DFT results

Compound, Symmetry, Case, Functional, Remark, Result
Ag₂AuSn, Fm3̄m, on the lattice of Ag2NiSn, PW91, -, density of states within about 0.2 eV of the Fermi level 0.253 states/eV per atom; mean Fermi velocity 11.54 10⁵ m/s
Fe2BiAsO6, R3, spins ferromagnetic, GGA-PBEsol, -, density of states within about 0.2 eV of the Fermi level 0.403 states/eV per atom; spin polarisation near the Fermi level -99.90 %; largest spin moment on one atom 3.533 μB
Cd₅Se₂Te₃, C2/m, -, r²SCAN, doubtful, density of states within about 0.2 eV of the Fermi level 0.215 states/eV per atom
NbNi₃, Pmmn, -, RPBE, -, density of states within about 0.2 eV of the Fermi level 0.645 states/eV per atom
delta-Ni₅Ga₃, -, +2% uniaxial strain along [100], WC, -, "density of states within about 0.2 eV of the Fermi level 0.471 states/eV per atom; energy relative to the unstrained cell 0.945 meV/atom; uniaxial stress, positive in tension 2.001 GPa"
ScGaAl2As4, I4/mmm, on the lattice of ScInAl2As4, r²SCAN, -, density of states within about 0.2 eV of the Fermi level 0.384 states/eV per atom
Pt2Ni3Ge2Si3, P3m1, at 6 GPa, r²SCAN, -, density of states within about 0.2 eV of the Fermi level 0.406 states/eV per atom
Bi₂RuAlO₆, P4/mmm, on the lattice of Bi2RuFeO6, optB88-vdW, -, density of states within about 0.2 eV of the Fermi level 0.414 states/eV per atom